Within HSE06@PBE, a 2D slab of monoclinic Bi$_3$SbS$_2$TeSe$_3$ (No. 8) (2L) is found to have a calculated direct band gap of 0.738 eV.

Within optB88-vdW, Re substituting for W in hexagonal NbWS$_2$Te$_2$ (No. 187) (1/4 substitution) (remark: doubtful: the cells may differ in a second way, such as a distortion that only some of them made, so their differences needn't come from the stated change) is found to have a substitution energy of 1.5 eV.